| formula | space group | system | theory | remark | result |
|---|---|---|---|---|---|
| MoGe2 | - | (001) film, about 12 Å thick | r2SCAN | - | electron work function 4.54 eV |
| TaRuN | P4/nmm | (100) surface, 6.0 Å film | r2SCAN | - | N(E) within ~0.2 eV of EF 0.651 states/eV per atom |
| Sn6Ge3Si5 | P1 | Mg substituting for Sn (site 5 of 6), 1 in 12 | r2SCAN+rVV10 | - | N(E) within ~0.4 eV of EF 0.137 states/eV per atom |
| wurtzite GaN (10-10) surface | - | t_film = 5.5 Å | PBE+D4 | doubtful: it includes the strain energy of another functional's geometry | E_surf 1.98 J/m2 |
| Zn2PI | - | S substituting for P (SP) in a sheet, 1/9 substitution | PBE | - | unit-cell parameter a 4.084 Å; height difference Δz between the highest and lowest atoms 4.351 Å; average bond length at the dopant site (4 nearest neighbors) 2.448 Å; relative variation of the area per atom -0.361 % |
| 3R-MoS2 | - | two-dimensional crystal, 1L | MACE-MPA-0+D3(BJ) (machine-learned potential) | - | cleavage energy 0.59 J/m2 |
| TiTaAl6 | Cmmm | Zr substituting for Ti (ZrTi), 1/4 substitution | PBEsol | - | N(E) within ~0.4 eV of EF 0.304 states/eV per atom |
| GaSb | - | (10-10) film, about 8 Å thick, with As for the outermost Sb | GLLB-SC | - | theoretical band-gap energy 1.25 eV |
| PtSSe | P3m1 | Al substituting for Pt (AlPt) (next to 6 Se), 1/8 substitution | vdW-DF-cx | doubtful | net μ_spin per cell 0.002 μB; largest single-site spin moment (m_max) 0.000 μB |
| InAlS3 | R32 | Sn substituting for In, 1 in 6 | HSE06 | doubtful | net μ_spin per cell 0.500 μB; largest single-site spin moment (m_max) 0.129 μB |
| BaCd2Sb2 | P-3m1 | (10-11) surface, 3.7 Å film | PBE | - | theoretical band-gap energy 0.68 eV |
| Mn2SbPSe6 | - | two-dimensional crystal | PBE | - | largest single-site spin moment (m_max) 3.767 μB |